Computed values

According to r²SCAN+SOC, MgRhCuZn [Pmmm, orthorhombic] has a ΔHf of -0.34 eV per atom.
At the DFT-r2SCAN level, Ti6Al3C2N [Cm] (+2.4% biaxial strain in the (010) plane, other dimensions held) shows a mean nearest-neighbour distance of 2.305 Å, a minimum distance from C to its nearest neighbors of 2.101 Å and a longest C bond length in the first coordination shell of 2.140 Å.
According to DFT-PBEsol, InGa₂N₂As [P3m1, trigonal] (+3.6% biaxial strain parallel to (101̄0), zero out-of-plane strain) has an average DOS within approximately ±0.2 eV of the Fermi level of 0.120 states/eV per atom, a strain energy of 30.45 meV atom⁻¹ and an average in-plane normal stress (+ tensile, − compressive) of 7.692 GPa.
At the PET-OMat-S (machine-learned potential) level, TiIrRhAl [I4̄m2, tetragonal] (remark: without LO-TO splitting) shows a highest Γ-point phonon frequency of 322 cm^-1.
According to PET-OMat-S (machine-learned potential), NaAcSeTe [R3m] (remark: without LO-TO splitting) has a highest Γ-point phonon frequency of 144 cm^-1.
According to DFT-r2SCAN, Be₄Si₃CN₈ [C2, monoclinic] (uniaxial [001] strain of -1.2%) has a lattice constant a of 8.713 Å, a cell length b of 6.750 Å, a unit-cell edge length c of 5.535 Å, a crystal density of 3.166 g/cm^3, a mean nearest-neighbour distance of 1.629 Å and a minimum distance from Be to its nearest neighbors of 1.624 Å.
According to DFT-r2SCAN, ScInAlN₃ [P3m1, trigonal] (+2% biaxial strain parallel to (0001), zero out-of-plane strain) has a calculated Eg^dir of 2.684 eV.
According to DFT-r2SCAN, CdSnSe2 [P4/mmm] has an atomic volume of 25.0 Å3/atom.
At the SCAN level, WNi6In [P4/mmm] (remark: doubtful: it includes the strain energy of another functional's geometry) shows a ΔHf of -0.05 eV per atom.
At the DFT-r2SCAN level, CdPbO3 [R-3] shows a calculated band gap of 0.29 eV.
According to r²SCAN+rVV10, AlBN₂ [Pm, monoclinic] (+2.4% equibiaxial strain in (100)) has a lattice constant a of 3.127 Å, a cell length b of 2.849 Å, a unit-cell edge length c of 4.531 Å, a crystal density of 2.806 g/cm^3, a mean nearest-neighbour distance of 1.537 Å and a minimum distance from B to its nearest neighbors of 1.366 Å.
At the vdW-DF3-opt2 level, Pb₂HgSnTe₄ [P4mm, tetragonal] shows an atomic volume of 32.3 Å3/atom.
According to DFT-r2SCAN, CuV₂O₆ [P1̄, triclinic] has a ΔHf of -2.12 eV per atom.
At the DFT-HSE06 level, SrNiRuGe₂ [I4̄m2, tetragonal] shows an average DOS within approximately ±0.2 eV of the Fermi level of 0.234 states/eV per atom, a Voigt–Reuss–Hill shear modulus of 59.92 GPa, a VRH Young's modulus of 145.2 GPa, an elastic constant C11 of 192.9 GPa, an elastic constant C12 of 62.68 GPa and an elastic constant C13 of 53.54 GPa.
At the DFT-r2SCAN level, LaRh₂PtB [P4/mmm, tetragonal] shows a lowest zone-center optical phonon frequency (negative if imaginary) of 58.54 cm^-1.
At the DFT-HSE06 level, Cd2Be2SSe3 [P3m1] shows a calculated Eg^dir of 2.099 eV.